- V₄HfS₈ (P6₃/mmc): r2SCAN conduction-band effective mass parallel to the ab plane 2.5 m_0, electron effective mass along [001] 15 m_0
- SmLa₂Rb₃S₆ (C2/m): r2SCAN+rVV10 electron effective mass me* along the b direction 0.61 m_0, effective electron mass at 6° to the a direction 0.62 m_0, conduction-band effective mass at 6° from the normal to the (001) plane 0.69 m_0
- HgCuSCl (Pbam): r2SCAN+rVV10 electron effective mass me* along the b direction 0.24 m_0, effective mass of electrons along the crystallographic a axis 0.32 m_0, electron effective mass along [001] 0.52 m_0
- C₆H₂₀CuN₁₀ (P1̄): r2SCAN+rVV10 electron effective mass along [011] 9.1 m_0, electron effective mass along an axis tilted 22 degrees from [101] 34 m_0
- C₁₄H₁₁KO₄ (C2/c): r2SCAN+rVV10 electron effective mass me* along the b direction 2.6 m_0, electron effective mass perpendicular to the ab plane 6.0 m_0, effective mass of electrons along the crystallographic a axis 24 m_0
- Nb2Co2GaSb (I-42d): r2SCAN conduction-band effective mass parallel to the ab plane 0.52 m_0, electron effective mass along [001] 0.94 m_0
- CaGa2Br4 (C2/m): r2SCAN+rVV10 effective electron mass at 3° to the a direction 0.24 m_0, electron effective mass me* along the b direction 1.9 m_0, conduction-band effective mass at 3° from the normal to the (001) plane 11 m_0
- In₂RaTe₄ (I422): r2SCAN+rVV10 conduction-band effective mass parallel to the ab plane 0.28 m_0, electron effective mass along [001] 0.25 m_0
- CsRbS₂H₂ (Pm): r2SCAN+rVV10 electron effective mass me* along the b direction 0.38 m_0, electron effective mass along an axis tilted 15 degrees from [101̄] 0.40 m_0, electron effective mass along an axis tilted 9 degrees from [101] 0.54 m_0
- cesium guanidinate (Pnma): r2SCAN+rVV10 electron effective mass me* along the b direction 0.45 m_0, electron effective mass along [001] 13 m_0, effective mass of electrons along the crystallographic a axis 14 m_0
- C₁₇H₁₅BrO₃ (P1̄): r2SCAN+rVV10 electron effective mass along an axis tilted 5 degrees from [110] 19 m_0, electron effective mass along an axis tilted 13 degrees from [101̄] 24 m_0, electron effective mass along an axis tilted 19 degrees from [11̄1] 41 m_0
- SrGe₂Br₆ (P2₁/c): r2SCAN+rVV10 effective electron mass at 4° to the a direction 0.89 m_0, electron effective mass me* along the b direction 0.90 m_0, conduction-band effective mass at 4° from the normal to the (001) plane 5.8 m_0
- C₁₈H₁₁ClN₂S (P1̄): r2SCAN+rVV10 effective mass of electrons at an angle of 22° to the normal of the (100) plane 3.6 m_0, conduction-band effective mass at 19° to the b direction 14 m_0
- LiTlHg2S4 (I-42m): r2SCAN+rVV10 conduction-band effective mass parallel to the ab plane 0.14 m_0, electron effective mass along [001] 0.16 m_0
- C₂₈H₃₂CdN₂O₄P₂S₄ (P1̄): r2SCAN+rVV10 electron effective mass along an axis tilted 14 degrees from [101] 23 m_0
- Pd₃Ta₂Se₈ (Pbam): r2SCAN electron effective mass along [001] 0.31 m_0, effective mass of electrons along the crystallographic a axis 0.62 m_0, electron effective mass me* along the b direction 2.3 m_0